Calculated properties

PET-OMAD-S (machine-learned potential) run on Cu5AgAl9 (C2) finished: B_0 = 100 GPa
PBEsol run on Y6Rh5Ga (No. 71) finished: B_0 = 111 GPa
EAM (force field) run on Cu7Au (No. 187) finished: B_0 = 174 GPa
PBEsol run on VNbCSn (P-6m2) finished: B_0 = 172 GPa
PET-OMat-S (machine-learned potential) run on Ca2MgNi2 (No. 71) finished: B_0 = 50 GPa
HSE06 run on Ba3SrCu2As2O2 (No. 6) finished: B_0 = 52 GPa
MACE-MPA-0 (machine-learned potential) run on Co3PtCu3 (R3m) finished: B_0 = 165 GPa
PET-OMat-S (machine-learned potential) run on MnNiS4 (No. 74) (remark: not the ground state) finished: B_0 = 42 GPa